formula  symmetry  system  functional  remark  result
Hf$_{15}$B$_{3}$C$_{2}$N$_{10}$  No. 12  close pair  r²SCAN+SOC  doubtful: it includes the strain energy of another functional's geometry  E(pair) − E(isolated defects) 0.079 eV
In$_{2}$Cu$_{2}$PdPtZr$_{2}$  No. 115  Fe substituting for Cu (site 1 of 2), 1 in 8  DFT (PBEsol)  -  ΔE$_{sub}$ 0.6 eV